Computed values

compound  system  method  result
gaseous FeCl2(CO)4  name: tetracarbonyldichloroiron  ωB97X-D3(BJ)  Fe–Cl interatomic distance (central atom to ligand) 2.272 Å; Fe–C interatomic distance (central atom to ligand) 1.877 Å; smallest ∠(C–Fe–C) 90 deg; largest angle subtended at Fe by two C atoms 180 deg; θ_C-Fe-Cl 90 deg; θ(Cl–Fe–Cl) 180 deg
gaseous FeCl2(CO)2  name: dicarbonyldichloroiron  ωB97X-D3(BJ)  Fe–Cl interatomic distance (central atom to ligand) 2.182 Å; Fe–C interatomic distance (central atom to ligand) 2.160 Å; θ(C–Fe–C) 100 deg; smallest angle subtended at iron by its carbon and chlorine neighbours 101 deg; ∠(C–Fe–Cl)_max 102 deg; θ(Cl–Fe–Cl) 143 deg